Computed values

## ZrTi3Ru4 (space group Im-3m, #229)
r2SCAN results
K0: 217 GPa

## MoN2 (molybdenum dinitride) (space group R-3m, #166)
r²SCAN+rVV10 results
net magnetization: 0.00 μB/atom

## CsMn2Se3 (space group Cmcm)
r²SCAN+rVV10 results
average volume per atom: 28.5 Å^3/atom

## Fe5Al2Ge (space group P4/nmm, #129), (100)-oriented surface
r2SCAN results
remark: perhaps lowered by a distortion
E_surf: 1.33 J/m^2

## Cu2NiAl (space group I4/mmm), (111) surface, no spin
PBEsol results
E_surf: 1.93 J/m^2

## Cs2HfW2TeO12 (space group C2/m), (112) surface
r2SCAN results
E_surf: 1.00 J/m^2

## NaSrGaTeO6 (space group I-4)
NEVPT2 results
⁴A2→⁴T2 transition energy of Cr³⁺: 1.80 eV
Cr³⁺ ⁴T1(F) band energy: 2.78 eV

## B2C3N6 (space group R-3c, #167)
HISS results
theoretical electronic band gap at the HISS level: 4.07 eV
offset of the lowest direct gap above the band gap calculated with HISS: 0.07 eV

## KScIr5Ge2 (space group P4/mmm, #123)
r2SCAN results
average volume per atom: 18.7 Å^3/atom

## Tm2Ru3Ge5 (space group Ibam, #72), (211)-oriented surface
r2SCAN results
E_surf: 1.44 J/m^2

## Mg2AlGe2P5 (space group P2_1, #4)
HSE06 results
theoretical band gap: 2.11 eV

## PmCdF5 (space group P-1, #2), (-211)-oriented surface
r²SCAN+rVV10 results
E_surf: 0.82 J/m^2